{"compound": "Ru(0001) + 1/4 ML O (hcp hollows, 2×2)", "system": "band of the antisymmetric C-H stretch of CH3 bonded to N (the 2nd highest in wavenumber of 3 such; 2 modes per cell) at the reacting site after the step Hf(NMe2)4 → Hf(NMe2)3* + NMe2*, 1.0 nm² surface cell", "method": "PBEsol", "remark": "not checked against measurements; the product may have lower forms", "IIR per cell (E ⊥ surface) [km/mol]": 8.8}
{"compound": "InGaZnO4 (amorphous, surface OH: 6.9 nm⁻²)", "system": "band of the Ga-O stretch of O bonded to Ga and Si (one mode per cell) at the reacting site before the step O-H* + O-SiH2(NHtBu)* → (O)2SiH2* + tBuNH2 (earlier: SiH2(NHtBu)2 binds at O-H and loses NHtBu as tBuNH2), 1.2 nm² surface cell", "method": "r2SCAN+rVV10", "remark": "not checked against measurements; one small patch, and a learned potential made the glass", "IIR per cell (E ⊥ surface) [km/mol]": 0.9}
{"compound": "clean Si(100)-p(2×2) with buckled dimers", "system": "band of the symmetric Hf-C stretch of CH bonded to two C and Hf (one mode per cell) at the reacting site after the step HfCp(NMe2)3 → Hf(C5H5)(NMe2)2* + NMe2*, 1.2 nm² surface cell", "method": "PBEsol", "remark": "not checked against measurements; the product may have lower forms; rough, from few k-points", "per-cell infrared absorption intensity summed over x and y in the surface plane [km/mol]": 2.1}
{"compound": "Q³ α-cristobalite SiO2(101) surface (4.9 SiOH nm⁻²)", "system": "band of the rock of CH3 bonded to Si (the highest in wavenumber of 3 such; 3 modes per cell) at the reacting site before the step O-SiMe3* + MgCp2 → O-Mg(C5H5)* + Si(C5H5)Me3 (earlier: SiMe3(NMe2) binds at O-H and loses NMe2 as HNMe2), 1.6 nm² surface cell", "method": "PBEsol", "remark": "not checked against measurements", "IIR per cell (E ⊥ surface) [km/mol]": 48}
{"compound": "β-Si3N4(0001) with 6.0 NH2 and 6.0 NH per nm²", "system": "band of the torsion of NH2 bonded to N (mixed with the skeletal bend at Mo bonded to four F and two N; one mode per cell) at the reacting site after the step N-MoF5* + N2H4 → N-MoF4(NHNH2)* + HF (earlier: MoF6 binds at N-H and loses F as HF; one surface proton had also moved), 1.5 nm² cell", "method": "r2SCAN+rVV10", "remark": "not checked against measurements; the product may have lower forms; less sure, as it couples to atoms that were held", "IIR per cell (E ⊥ surface) [km/mol]": 0.9}
{"compound": "Au(111) (clean)", "system": "band of the antisymmetric C-H stretch of CH3 bonded to N (4 modes per cell) at the reacting site after the step SiMe3(NMe2) → SiMe3* + NMe2*, 1.2 nm² surface cell", "method": "r2SCAN+rVV10", "remark": "not checked against measurements; the real surface's full reconstruction is left out; the product may have lower forms", "IIR per cell (E ⊥ surface) [km/mol]": 24}
{"compound": "Mo(110) (clean)", "system": "band of the antisymmetric deformation of CH3 bonded to Pt (mixed with the antisymmetric deformation of CH3 bonded to two Mo and Pt; 2 modes per cell) at the reacting site after the step Pt(MeCp)Me3 → Pt(MeCp)Me2* + Me*, 1.1 nm² surface cell", "method": "PBEsol", "remark": "not checked against measurements; other bonds also changed, which the equation doesn't show; the product may have lower forms", "IIR per cell (E ⊥ surface) [km/mol]": 0.1}
{"compound": "hydroxylated MgO(111) surface (13.1 bridging OH/nm²)", "system": "band of the C-H stretch of CH3 bonded to N (the 3rd highest in wavenumber of 3 such; 6 modes per cell) at the reacting site after the step O-H* + Hf(NMe2)4 → O-Hf(NMe2)3* + HNMe2, 0.9 nm² surface cell", "method": "PBEsol", "remark": "not checked against measurements; the product may have lower forms; rough, from few k-points", "per-cell infrared absorption intensity summed over x and y in the surface plane [km/mol]": 1700}